Computed values

1. Al₄Ga₃As₇ [Imm2], neutral Al monovacancy (site 2 of 2), 28-atom supercell, referenced to the pure elements: GGA-PBEsol (remark: doubtful) energy of formation 3.71 eV
2. GaCuZr [F4̄3m], neutral Zr monovacancy, 48-atom supercell, referenced to the pure elements: PET-MAD-S 1.6 (machine-learned potential) energy of formation 2.09 eV
3. Mo₃TiSe₈ [Pmm2], neutral Se monovacancy (site 3 of 4), 48-atom supercell, referenced to the pure elements: DFT-LDA (remark: doubtful: it includes the strain energy of another functional's geometry) energy of formation 3.39 eV
4. Ni₃TiSi₄ [Pm], neutral Si monovacancy (site 4 of 4), 32-atom supercell, referenced to the pure elements: r²SCAN energy of formation 1.33 eV
5. Co₈ZrSc₃ [R3m], neutral Sc monovacancy (next to 12 Co, 3 Sc and 1 Zr), 36-atom supercell, referenced to the pure elements: r²SCAN energy of formation -2.13 eV
6. MgCd3ZnTe5 [Cm], neutral Te vacancy (next to 3 Cd and 1 Mg), 30-atom cell, from the pure elements: PET-OMat-S+D3(BJ) (machine-learned potential) energy of formation 2.56 eV
7. Sc2InAl2N5 [Imm2], neutral Sc-on-Al antisite (site 1 of 2), 50-atom cell, from the pure elements: HSE energy of formation -1.54 eV
8. CuAu-I-type GaAs₀.₅Sb₀.₅, neutral As-on-Ga antisite, 32-atom supercell, referenced to the pure elements: DFT-LDA (remark: doubtful: it includes the strain energy of another functional's geometry) energy of formation 1.48 eV